First-principles data

compound	space group	theory	result
NaCl-type rubidium iodide	-	r2SCAN+rVV10	electron DOS effective mass 0.34 mₑ; CB effective density of states at 300 K 4.9e+18 cm^-3; energy distance from the lowest conduction band to the next 2.12 eV; hole effective mass 2.4 mₑ; m_dh* 4.7 mₑ; N_v at 300 K 2.6e+20 cm^-3
KHS2O7	P21/c	DFT (r2SCAN)	electron DOS effective mass 0.66 mₑ; CB effective density of states at 300 K 1.4e+19 cm^-3; energy distance from the lowest conduction band to the next 0.56 eV; hole effective mass 43 mₑ; m_dh* 20 mₑ; N_v at 300 K 2.3e+21 cm^-3
monoclinic Ba2LaBiO6	C2/m	DFT (r2SCAN)	electron DOS effective mass 0.49 mₑ; CB effective density of states at 300 K 8.5e+18 cm^-3; energy distance from the lowest conduction band to the next 3.40 eV; hole effective mass 3.4 mₑ; m_dh* 11 mₑ; N_v at 300 K 8.6e+20 cm^-3
orthorhombic SnGe3Te4	Pmn21	r2SCAN+rVV10	electron DOS effective mass 1.1 mₑ; CB effective density of states at 300 K 2.8e+19 cm^-3; energy distance from the lowest conduction band to the next 0.00 eV; hole effective mass 0.23 mₑ; m_dh* 0.55 mₑ; N_v at 300 K 1e+19 cm^-3
Bi4(BO3)4(O2)	P-1	DFT (r2SCAN)	electron DOS effective mass 1.1 mₑ; CB effective density of states at 300 K 2.9e+19 cm^-3; energy distance to the next-lowest conduction band with the same spin orientation 0.32 eV; separation between E_c↑ and E_c↓ 2.93 eV; hole effective mass 1.7 mₑ; m_dh* 2.2 mₑ
orthorhombic Ho3ReO7	C2221	DFT (r2SCAN)	electron DOS effective mass 5.2 mₑ; CB effective density of states at 300 K 3e+20 cm^-3; energy distance to the next-lowest conduction band with the same spin orientation 0.63 eV; hole effective mass 3.1 mₑ; m_dh* 3.3 mₑ; N_v at 300 K 1.5e+20 cm^-3
YCuSnSe2S	Cmcm	DFT (r2SCAN)	electron DOS effective mass 2.1 mₑ; CB effective density of states at 300 K 7.6e+19 cm^-3; energy distance from the lowest conduction band to the next 0.06 eV; hole effective mass 1.2 mₑ; m_dh* 1.0 mₑ; N_v at 300 K 2.7e+19 cm^-3
trigonal InAlVF6	P312	r2SCAN+U	electron DOS effective mass 1.5 mₑ; CB effective density of states at 300 K 4.6e+19 cm^-3; energy distance to the next-lowest conduction band with the same spin orientation 1.27 eV; separation between E_c↑ and E_c↓ 0.04 eV; hole effective mass 31 mₑ; m_dh* 15 mₑ
rhombohedral cadmium phosphorus triselenide	R-3	r2SCAN+rVV10	electron DOS effective mass 0.28 mₑ; CB effective density of states at 300 K 3.7e+18 cm^-3; energy distance from the lowest conduction band to the next 0.80 eV; hole effective mass 0.92 mₑ; m_dh* 3.9 mₑ; N_v at 300 K 1.9e+20 cm^-3
InAl3N4	Cm	DFT (r2SCAN)	electron DOS effective mass 0.26 mₑ; CB effective density of states at 300 K 3.3e+18 cm^-3; energy distance from the lowest conduction band to the next 2.06 eV; hole effective mass 1.5 mₑ; m_dh* 3.6 mₑ; N_v at 300 K 1.7e+20 cm^-3
monoclinic tantalum dioxide	P21/c	DFT (r2SCAN)	electron DOS effective mass 0.74 mₑ; CB effective density of states at 300 K 1.6e+19 cm^-3; energy distance from the lowest conduction band to the next 0.00 eV; hole effective mass 1.8 mₑ; m_dh* 1.9 mₑ; N_v at 300 K 6.7e+19 cm^-3
pyrochlore Sm2Tc2O7	-	DFT (r2SCAN)	electron DOS effective mass 4.2 mₑ; CB effective density of states at 300 K 2.1e+20 cm^-3; energy distance to the next-lowest conduction band with the same spin orientation 0.00 eV; hole effective mass 4.0 mₑ; m_dh* 3.8 mₑ; N_v at 300 K 1.8e+20 cm^-3
monoclinic C9H15NO7	Cc	r2SCAN+rVV10	electron DOS effective mass 3.4 mₑ; CB effective density of states at 300 K 1.6e+20 cm^-3; energy distance from the lowest conduction band to the next 0.12 eV; hole effective mass 7.4 mₑ; m_dh* 10 mₑ; N_v at 300 K 8.4e+20 cm^-3
trigonal CsPbMn2Cl8	P-3	r2SCAN+U+rVV10	electron DOS effective mass 0.94 mₑ; CB effective density of states at 300 K 2.3e+19 cm^-3; energy distance to the next-lowest conduction band with the same spin orientation 4.67 eV; separation between E_c↑ and E_c↓ 4.00 eV; hole effective mass 6.3 mₑ; m_dh* 5.9 mₑ
trigonal Ra2SrS3	P-3m1	r2SCAN+rVV10	electron DOS effective mass 1.1 mₑ; CB effective density of states at 300 K 2.8e+19 cm^-3; energy distance from the lowest conduction band to the next 1.42 eV; hole effective mass 1.2 mₑ; m_dh* 1.9 mₑ; N_v at 300 K 6.5e+19 cm^-3
orthorhombic C2H2K2N8O5	Pnna	r2SCAN+rVV10	electron DOS effective mass 7.2 mₑ; CB effective density of states at 300 K 4.8e+20 cm^-3; energy distance from the lowest conduction band to the next 0.00 eV; hole effective mass 26 mₑ; m_dh* 9.7 mₑ; N_v at 300 K 7.6e+20 cm^-3
zircon-type scandium vanadate	I41/amd	DFT (r2SCAN)	electron DOS effective mass 1.1 mₑ; CB effective density of states at 300 K 3.1e+19 cm^-3; energy distance from the lowest conduction band to the next 0.74 eV; hole effective mass 3.6 mₑ; m_dh* 4.2 mₑ; N_v at 300 K 2.2e+20 cm^-3
monoclinic C8H8N4O2S	Cc	r2SCAN+rVV10	electron DOS effective mass 9.0 mₑ; CB effective density of states at 300 K 6.8e+20 cm^-3; energy distance from the lowest conduction band to the next 0.00 eV; hole effective mass 2.6 mₑ; m_dh* 9.1 mₑ; N_v at 300 K 6.9e+20 cm^-3
triclinic Mg3FeCr8O16	P1	r2SCAN+U	electron DOS effective mass 3.4 mₑ; CB effective density of states at 300 K 1.6e+20 cm^-3; energy distance to the next-lowest conduction band with the same spin orientation 0.04 eV; hole effective mass 33 mₑ; m_dh* 13 mₑ; N_v at 300 K 1.2e+21 cm^-3
tetragonal Zr3SnO8	I-42m	DFT (r2SCAN)	electron DOS effective mass 1.2 mₑ; CB effective density of states at 300 K 3.2e+19 cm^-3; energy distance from the lowest conduction band to the next 0.55 eV; hole effective mass 2.5 mₑ; m_dh* 4.3 mₑ; N_v at 300 K 2.2e+20 cm^-3
orthorhombic TlU2O6	Imma	r2SCAN+U	electron DOS effective mass 15 mₑ; CB effective density of states at 300 K 1.4e+21 cm^-3; energy distance to the next-lowest conduction band with the same spin orientation 0.00 eV; m_dh* 28 mₑ; N_v at 300 K 3.7e+21 cm^-3; ΔE to next VB (same spin) 0.99 eV
orthorhombic TaNbO5	Pnma	DFT (r2SCAN)	electron DOS effective mass 1.2 mₑ; CB effective density of states at 300 K 3.2e+19 cm^-3; energy distance from the lowest conduction band to the next 0.01 eV; hole effective mass 3.1 mₑ; m_dh* 6.7 mₑ; N_v at 300 K 4.3e+20 cm^-3
monoclinic C12H13N5O5	P21	r2SCAN+rVV10	electron DOS effective mass 2.8 mₑ; CB effective density of states at 300 K 1.2e+20 cm^-3; energy distance from the lowest conduction band to the next 0.00 eV; hole effective mass 11 mₑ; m_dh* 9.6 mₑ; N_v at 300 K 7.4e+20 cm^-3
Rb2CaCd2Te4	C2/m	r2SCAN+rVV10	electron DOS effective mass 0.47 mₑ; CB effective density of states at 300 K 8.1e+18 cm^-3; energy distance from the lowest conduction band to the next 0.18 eV; hole effective mass 0.72 mₑ; m_dh* 1.4 mₑ; N_v at 300 K 4.1e+19 cm^-3
tetragonal Co2In2O7	I41/amd	r2SCAN+U	electron DOS effective mass 0.92 mₑ; CB effective density of states at 300 K 2.2e+19 cm^-3; energy distance to the next-lowest conduction band with the same spin orientation 0.50 eV; hole effective mass 3.5 mₑ; m_dh* 4.1 mₑ; N_v at 300 K 2.1e+20 cm^-3
tetragonal K4HfSe4	P42/nmc	r2SCAN+rVV10	electron DOS effective mass 0.61 mₑ; CB effective density of states at 300 K 1.2e+19 cm^-3; energy distance from the lowest conduction band to the next 0.28 eV; hole effective mass 3.2 mₑ; m_dh* 2.9 mₑ; N_v at 300 K 1.2e+20 cm^-3
rhombohedral LiBa3OsO6	R-3c	DFT (r2SCAN)	electron DOS effective mass 9.6 mₑ; CB effective density of states at 300 K 7.5e+20 cm^-3; energy distance to the next-lowest conduction band with the same spin orientation 0.00 eV; hole effective mass 16 mₑ; m_dh* 24 mₑ; N_v at 300 K 2.9e+21 cm^-3
monoclinic Ca3Mo2Si4O14	C2/c	r2SCAN+U	electron DOS effective mass 0.45 mₑ; CB effective density of states at 300 K 7.6e+18 cm^-3; energy distance to the next-lowest conduction band with the same spin orientation 0.35 eV; separation between E_c↑ and E_c↓ 0.01 eV; hole effective mass 7.9 mₑ; m_dh* 7.9 mₑ
monoclinic CsHIF	Cm	r2SCAN+rVV10	electron DOS effective mass 0.37 mₑ; CB effective density of states at 300 K 5.7e+18 cm^-3; energy distance from the lowest conduction band to the next 0.69 eV; hole effective mass 3.0 mₑ; m_dh* 3.2 mₑ; N_v at 300 K 1.4e+20 cm^-3
tetragonal manganese dioxide	P42/m	r2SCAN+U	electron DOS effective mass 1.9 mₑ; CB effective density of states at 300 K 6.6e+19 cm^-3; energy distance to the next-lowest conduction band with the same spin orientation 0.09 eV; hole effective mass 5.1 mₑ; m_dh* 4.3 mₑ; N_v at 300 K 2.3e+20 cm^-3
monoclinic Mn2VO4	Cm	r2SCAN+U	electron DOS effective mass 3.3 mₑ; CB effective density of states at 300 K 1.5e+20 cm^-3; energy distance to the next-lowest conduction band with the same spin orientation 0.34 eV; separation between E_c↑ and E_c↓ 1.81 eV; hole effective mass 4.3 mₑ; m_dh* 3.0 mₑ
orthorhombic Ca11GaP9	Iba2	DFT (r2SCAN)	electron DOS effective mass 4.6 mₑ; CB effective density of states at 300 K 2.5e+20 cm^-3; energy distance from the lowest conduction band to the next 0.00 eV; hole effective mass 0.52 mₑ; m_dh* 0.54 mₑ; N_v at 300 K 1e+19 cm^-3